β-silver gallium oxide, (100) facet, 5.5 Å film
functional: r2SCAN
ionization potential: 5.87 eV

CaPd3V4O12 (Im-3)
functional: WC
density of states within about 0.4 eV of the Fermi level: 0.481 states/eV per atom
spin polarisation near the Fermi level: 48.78 %
largest spin moment on one atom: 0.918 μB

SnBiSe₃ (P2₁/m)
functional: PBEsol
formation energy: -0.34 eV per atom

ST12 germanium, substitutional Mg (site 1 of 2), 1 in 48
functional: SevenNet-l3i5 (machine-learned potential)
substitution energy: 0.31 eV

Sc₂Bi₂Sb₂Te₉ (Cm), nanosheet, 2 layers
functional: r2SCAN+D3(BJ)
ionization potential: 5.12 eV

zinc tungstate (P2₁/c), (001) facet, 5.1 Å film
functional: SevenNet-0 (machine-learned potential)
surface energy: 0.72 J/m²

Y₄CuIn (P2₁/m), (110) facet, 8.3 Å film
functional: r2SCAN+SOC
calculated band gap: 0.00 eV

Ti₃Pd₅ (P4/mmm), As atom occupying a Ti lattice site (next to 10 Pd and 4 Ti), 16.7% As
functional: r2SCAN+rVV10
density of states within about 0.4 eV of the Fermi level: 0.707 states/eV per atom

KLuW2O8 (C2/c), neutral O vacancy (site 4 of 4), 24-atom cell
functional: DD-PBE0
calculated widest gap near the Fermi level: 3.383 eV
calculated gap between filled and empty levels: 2.102 eV

Mg₃La₄Ge (P4/mmm)
functional: PET-MAD-S 1.6 (machine-learned potential)
lowest optical phonon at the zone centre (negative if imaginary): 36.28 cm⁻¹

Cu2PbTe3 (Cm)
functional: MS1
density of states within about 0.4 eV of the Fermi level: 0.494 states/eV per atom

La2YScO6 (P21/c)
functional: SevenNet-0 (machine-learned potential)
formation energy: -3.53 eV per atom

Cs₂CaCl₂IBr (Cmcm)
functional: r2SCAN
mean electron effective mass: 0.37 electron masses

CoRh₂Se₂S₂ (Imma)
functional: BLYP
calculated band gap: 0.00 eV

RbBr₂Cl (P-1), I atom occupying a Cl lattice site, 1 in 6
functional: PBEsol
lattice constant a: 6.246 Å
lattice constant b: 7.048 Å
lattice constant c: 8.678 Å
mean distance from the doped site to its nearest neighbour: 2.727 Å
change in volume per atom: -3.482 %

Hf₂Se₃ (P2₁/m), neutral Hf vacancy defect (site 1 of 2), 30-atom cell
functional: PBEsol
remark: doubtful: it relaxed to a cell whose proportions differ from the given one's by over 8%
density of states within about 0.4 eV of the Fermi level: 0.404 states/eV per atom